- AlAgKF₆ (C2, #5): GGA-PBEsol E_f -2.6 eV per atom
- SrCd₄O₅ (I4/m, #87): WC E_f -1.6 eV per atom
- discandium carbide (P-3m1, #164): r2SCAN+D3(BJ) E_f -0.6 eV per atom
- Zn₆S₂Te₃Se (P1, #1): HSE06 hybrid DFT E_f -0.7 eV per atom
- WC-type hafnium monosulfide: r2SCAN+rVV10 E_f -1.8 eV per atom
- Cu₄BP (P4/mmm, #123): mBEEF E_f 0.2 eV per atom
- PbGe₈C (R3m, #160): r2SCAN meta-GGA E_f 0.4 eV per atom
- ordered BaMg₀.₅Cd₀.₅ZnSe₃ (C2/m, #12): WC (remark: doubtful: it includes the strain energy of another functional's geometry) E_f -1.2 eV per atom
- HfSnS3Te (P3m1): rev-vdW-DF2 (remark: doubtful: it includes the strain energy of another functional's geometry) E_f -0.9 eV per atom
- Ni₂CrIn₃O₆ (C2/m, #12): r2SCAN+rVV10 E_f -1.4 eV per atom
- La3BiAs2 (Immm): MS1 E_f -1.5 eV per atom
- Mg6Zn3Cd (Cm): PET-MAD-S 1.6 (machine-learned potential) E_f -0.1 eV per atom
- Cu₂Pt₅Pd (I4/mmm, #139): AM05 (remark: doubtful: it includes the strain energy of another functional's geometry) E_f -0.1 eV per atom
- WCoP₂ (P6₃/mmc, #194): HSE06 hybrid DFT E_f -0.5 eV per atom
- ordered Hf₀.₂₅Zr₀.₇₅O₂ (C222, #21): SCAN+rVV10 (remark: doubtful: it includes the strain energy of another functional's geometry) E_f -3.8 eV per atom
- Zr₃Te₂ (I4/mmm, #139): RPA@r2SCAN E_f -0.8 eV per atom
- MoZn3Ga3 (R-3m): HSE06 hybrid DFT (remark: doubtful: it includes the strain energy of another functional's geometry) E_f -0.1 eV per atom
- AuMoZrHf (F-43m, #216): r2SCAN meta-GGA E_f -0.3 eV per atom
- PtTi₂HfS₈ (C2/m, #12): r2SCAN meta-GGA E_f -1.3 eV per atom
- Ni₂TiSi (Fm-3m, #225): OFR2 E_f -0.6 eV per atom
- ordered MnS₀.₇₅Te₀.₂₅ (Cm, #8): PET-OMat-S (machine-learned potential) (remark: not the ground state) E_f -0.4 eV per atom
- SnHgPb₂Se₄ (P2/m, #10): PET-OMAD-S (machine-learned potential) E_f -0.4 eV per atom
- NbCoSi (F-43m): GGA-PBEsol E_f -0.7 eV per atom
- Zr4AgCu (P4/mmm): HSE06 hybrid DFT E_f -0.1 eV per atom
- Al₂Ti₆O (Fm-3m, #225): GGA-PBEsol E_f -0.9 eV per atom
- YAgSi (P-6m2): r2SCAN meta-GGA E_f -0.6 eV per atom
- WZn₃N₄ (I-42m, #121): PET-MAD-S 1.6 (machine-learned potential) E_f -0.5 eV per atom
- CoTi₃ (P6₃/mmc, #194): GGA-PBEsol E_f 0.0 eV per atom
- Sn₅HfSe₁₂ (C2, #5): AM05 (remark: doubtful: it includes the strain energy of another functional's geometry) E_f -0.4 eV per atom
- Co₇Ir (Fm-3m, #225): HSE06 hybrid DFT E_f -0.2 eV per atom
- CdCu₂SiS₂TeSe (P1, #1): r2SCAN meta-GGA E_f -0.5 eV per atom
- Ru₂CaBGe₂ (P4/mmm, #123): HSE06 hybrid DFT (remark: doubtful: it includes the strain energy of another functional's geometry) E_f -0.6 eV per atom